DFT results

Zn₄NdLi₂ [I4/mmm, no. 139] by r2SCAN+rVV10 (remark: 4f moments left out) -> magnetization M 0.00 μB/atom
Er2Ti2O7 [Fd-3m], (100) surface by r²SCAN -> E_surf 1.74 J m⁻²
Bi₂SrO₆ [P3̄1m, no. 162] by r²SCAN -> electronic contribution to the dielectric constant from r2SCAN 3.93
SnBeAg₂Te₄ [I4̄, no. 82], carriers: holes by HSE06 with spin-orbit coupling where it matters, at 300 K -> m*_DOS,h (HSE06) 0.53 m_0
CuZr₃O [Cmcm, no. 63], (010)-oriented surface by r²SCAN -> E_surf 1.61 J m⁻²
CuMn₃ [C2/m, no. 12] by r²SCAN -> cell volume per atom 13.8 A^3/atom
HfSe5 [Cmcm], neutral Se vacancy, Se-rich by r2SCAN+rVV10 -> ΔEf 1.16 eV
YbSr₇Ba₂₄O₃₂ [R3m, no. 160] by r2SCAN0 -> cell volume per atom 20.1 A^3/atom
Ni15Ti4O24 [P-3m1] by r2SCAN+U -> maximum magnetic moment on an individual atom 1.69 Bohr magnetons, spontaneous magnetization 0.43 T, ferromagnetic stabilization energy relative to the lowest competing magnetic order -45 meV per magnetic atom
Li₂TeCl₆ [P3̄1m, no. 162] by HSE06 -> calculated electronic band gap 3.47 eV
WSn₁₆Ca₇O₃₂ [P1, no. 1] by r²SCAN -> modulus of rigidity 37 GPa, Young's modulus E 96 GPa
Sc10Ga3Sb3 [Pmm2] by r²SCAN -> bulk modulus 80 GPa
TcAlSi [I4mm] by r²SCAN -> magnetization M 0.00 μB/atom
MgSr₂BaSi₂O₈ [P3̄m1, no. 164] by r²SCAN -> volumetric mass density 4.71 g/cm3, energy relative to competing phases -16 meV per atom, E_coh 6.08 eV atom⁻¹
Zn3Ti2O7 [Cmc21] by r²SCAN -> volumetric mass density 5.49 g/cm3, energy relative to competing phases 68 meV per atom, E_coh 5.23 eV atom⁻¹
WNa₄O₅ [P1̄, no. 2] by r²SCAN -> calculated smallest direct band-gap energy Eg,dir 3.90 eV
GaCdBO₄ [I4̄, no. 82], (121)-oriented surface by r²SCAN (remark: may be polar) -> E_surf 1.22 J m⁻²
MnP-type nickel monosilicide, (011)-oriented surface by RPBE -> N adsorption energy (RPBE) 0.49 eV
ZnRuO4 [P2/c] by r²SCAN -> cell volume per atom 10.6 A^3/atom
RuLa₂ [R3̄m, no. 166], NSP calculation by r²SCAN -> enthalpy of formation -0.26 eV atom⁻¹
Co₂FeMnP₂ [Pmc2₁, no. 26] by r²SCAN -> cell volume per atom 11.1 A^3/atom
lithium metathiogermanate (Li₂GeS₃) [Cmc2₁, no. 36] by r²SCAN -> cell volume per atom 20.4 A^3/atom
SnBe₂GeP₄ [I4̄, no. 82] by a search for surface states (r2SCAN) (remark: may differ on a face or cut of like energy) -> calculated extent of unoccupied surface states into the band gap 0.57 eV, calculated energy by which filled surface states extend into the bandgap 0.00 eV, calculated energy range of the band gap covered by surface states 0.57 eV
ZrSrGe₂O₇ [C2, no. 5] by r2SCAN+rVV10 -> volumetric mass density 4.78 g/cm3, energy relative to competing phases 28 meV per atom, E_coh 5.98 eV atom⁻¹
iridium monoboride (IrB) [P6̄m2, no. 187], (213̄1)-oriented surface by r²SCAN -> E_surf 2.05 J m⁻²
FeNi₂SbO₆ [R3, no. 146] by r2SCAN+U -> cell volume per atom 10.5 A^3/atom
NiSc₆Te₂ [P6̄2m, no. 189] by r²SCAN (remark: the magnetic order is undecided) -> maximum magnetic moment on an individual atom 0.06 Bohr magnetons, spontaneous magnetization 0.04 T, abs(P(EF)) 19 %, ferromagnetic stabilization energy relative to the lowest competing magnetic order 1 meV per magnetic atom
CrAu3 [Pm-3m], (111) surface, slab: large by RPBE -> N adsorption energy (RPBE) 1.02 eV
SnGeO₄ [P4̄2₁m, no. 113], (110)-oriented surface by r²SCAN -> E_surf 1.16 J m⁻²
ScBiO₄ [P2/c, no. 13], (110)-oriented surface by r2SCAN+rVV10 -> E_surf 1.23 J m⁻²
MnNi₂Te₃ [P2₁/m, no. 11] by r2SCAN+rVV10 (remark: the magnetic order is undecided) -> magnetization M 0.42 μB/atom
SrRuB [P4/nmm] by r2SCAN+rVV10 -> volumetric mass density 4.69 g/cm3, energy relative to competing phases 4 meV per atom, E_coh 5.29 eV atom⁻¹, N(EF) 0.58 per eV per atom